DFT results

Pt2Al3 [P-3m1], unsupported Ø 1.25 nm nanowire with [0001] axial orientation, made, 40 atoms per repeat, as Al24Pt16 by r2SCAN meta-GGA (remark: this method missed its lab check on elements' work functions) => Φ 4.62 eV
ScAl [Pm-3m], free-standing (111) slab, 1.07 nm thick,, 11 atomic layers, both faces Al-terminated by PBEsol on rescaled r2SCAN geometries (remark: this method missed its lab check on elements' work functions) => Φ 4.57 eV
initially bare NiSi(010), in the setting Pnma, whose b is the shortest axis, after adsorbing 10.6 N per nm², 1.13 nm² cell by rev-vdW-DF2//r2SCAN+rVV10 (remark: a rebuilt layer, which a real surface needn't reach; the starting surface has a lower form) => electron work function 4.83 eV, modification-induced work function change, ΔΦ -0.04 eV
AlCl adlayer on the Al/Cu-terminated (001) surface of η2-CuAl (axis setting b < c < a), 1.23 nm² cell by rev-vdW-DF2 (remark: at best metastable in rev-vdW-DF2) => Φ at 9.7 adsorbates per nm² 5.06 eV, mean net charge per adsorbate from Bader analysis, coverage 9.7 per nm² 0.26 e
MoP [P-6m2], free-standing (11-20) slab, 1.13 nm thick,, 7 atomic layers, with 5.6 O atoms/nm² adsorbed in an ordered layer on the top face by RPBE on rescaled r2SCAN geometries (remark: this method missed its lab check on elements' work functions) => work function Φ averaged over both faces 5.25 eV
TaC [Fm-3m], unsupported Ø 0.6 nm nanowire with [110] axial orientation, made, 8 atoms per repeat, as Ta4C4 by r2SCAN meta-GGA (remark: this method missed its lab check on elements' work functions; magnetic here, unlike the bulk, perhaps spuriously) => Φ 3.96 eV
gold (111) surface, bare before adsorption, with 20.6 × 10¹⁴ Cl atoms/cm² adsorbed, 0.87 nm² cell by RPBE//r2SCAN+rVV10 (remark: a lower structure may exist; a rebuilt layer, which a real surface needn't reach; r2SCAN+rVV10 missed its lab check on level shifts) => electron work function 6.56 eV, modification-induced work function change, ΔΦ 1.57 eV
Os [P63/mmc], free-standing 0.65 nm thick (0001) film, 3 atomic layers, with 7.7 F atoms/nm² adsorbed in an ordered layer on the top face by r2SCAN meta-GGA (remark: this method missed its lab check on elements' work functions) => work function Φ averaged over both faces 6.25 eV